Simulation summary

a Σ5(310) grain boundary in Mo with S for its roomy atom / PET-MAD (a learned potential) / mean segregation energy ΔE_seg per point defect -2.17 eV / grain-boundary free volume 0.990 Å
-1%-strained osmium (0001) surface with adsorbed O atoms / HSE06 / O adsorption energy at 1/4 ML coverage -2.36 eV / differential O chemisorption energy (1/4 → 1/2 ML) -1.98 eV / Δφ(θ = 1/4 ML) 0.02 eV
oxygen on a monolayer of Pt on Ru(0001), after 3 L of O2 at 350 K / kinetic Monte Carlo on the mean of r2SCAN and BEEF-vdW / coverage of adsorbed oxygen 0.00 ML
interfacial P jump along Si(III)-O-Si(III) in Si(110)/SiO2 with a charge of +1 (structure E, across site 21, bridge angle 139°) / PET-MAD (a learned potential) / formation energy relative to the equally charged host, with the atom's chemical potential taken in crystalline Si 4.58 eV / energy change ΔE of the diffusion jump -0.115 eV